[rev-vdW-DF2] interstitial Si atom beneath the Nb(110) surface, 1.6 Si atoms/nm², most stable site 2.15 to 4.3 Å deep (remark: metastable, as a structure with a displaced host atom lies lower): Si local vibrational mode (LVM) frequency, lowest of three, host frozen = 358 1/cm, middle of the three vibrational frequencies of Si (host atoms fixed) = 373 1/cm, frequency ν of the stiffest of the three localized Si modes with the host held fixed = 500 1/cm